Q: What does LDA give for a neutral vacancy on the arsenic sublattice in Rh7Mg4As6 (Im-3m) (34-atom cell, from the pure elements) (remark: doubtful: it includes the strain energy of another functional's geometry)?
A: The defect formation enthalpy ΔH_f is 2.44 eV.

Task: estimate the vdW-DF2 result for a neutral gallium-on-selenium antisite (site 4 of 7) in ordered In0.625Ga0.375Te0.125Se0.875 (Pm) (32-atom cell, from the pure elements) (remark: doubtful: it includes the strain energy of another functional's geometry).
Answer: defect formation enthalpy ΔH_f 1.81 eV

Task: estimate the r2SCAN+SOC result for a neutral vacancy on the platinum sublattice (8-fold site) in NiPt4La (P-31m) (36-atom cell, from the pure elements) (remark: doubtful: it includes the strain energy of another functional's geometry).
Answer: defect formation enthalpy ΔH_f 2.24 eV

Task: estimate the HSE06 result for a neutral vacancy on the tellurium sublattice (site 4 of 8) in ordered Cd0.125Zn0.875Te (P3m1) (48-atom cell, from the pure elements).
Answer: defect formation enthalpy ΔH_f 2.28 eV

Q: What does MACE-MPA-0 (machine-learned potential) give for a neutral tungsten-on-molybdenum antisite (site 2 of 2) in Mo2WTaN4 (C2) (24-atom cell, from the pure elements)?
A: The defect formation enthalpy ΔH_f is 0.30 eV.

Task: estimate the PBEsol result for a neutral vanadium-on-silver antisite in VAg3Se4 (P-43m) (32-atom cell, from the pure elements) (remark: doubtful).
Answer: defect formation enthalpy ΔH_f -0.43 eV

Q: What does r2SCAN give for a neutral vacancy on the scandium sublattice (site 1 of 2) in ordered YSc1.5In1.5N4 (Cmm2) (32-atom cell, from the pure elements)?
A: The defect formation enthalpy ΔH_f is 9.13 eV.

Q: What does SevenNet-0 (machine-learned potential) give for a neutral vacancy on the germanium sublattice in Al4AuCaGe2 (R-3m) (32-atom cell, from the pure elements)?
A: The defect formation enthalpy ΔH_f is 1.30 eV.